First-principles data

## Ba2RhZn (space group R3m)
r2SCAN+rVV10 results
ρλ along the worst axis: 28.0 ×10⁻¹⁶ Ω m²
transport spin polarisation: -4 %

## KAl2(PO4)2(OH)·4H2O (space group Pba2)
r2SCAN+rVV10 results
elastic constant C44: 33.5 GPa
elastic constant C55: 36.7 GPa
elastic constant C66: 56.6 GPa

## C19H12BrN (space group P-1)
r2SCAN+rVV10 results
electric field gradient (EFG) Vzz at nitrogen nuclei: -9.61 ×10²¹ V/m²
quadrupole asymmetry parameter for nitrogen: 0.20
N quadrupolar coupling constant CQ (absolute value): 4.75 MHz
highest nuclear quadrupole resonance frequency of nitrogen: 3.80 MHz
electric field gradient (EFG) Vzz at bromine nuclei: 72.6 ×10²¹ V/m²
quadrupole asymmetry parameter for bromine: 0.09

## CaBi3O6 (space group R-3)
r²SCAN results
reflectivity (450 nm): 15 %
reflectivity (550 nm): 16 %
reflectivity (633 nm): 15 %
reflectivity (650 nm): 14 %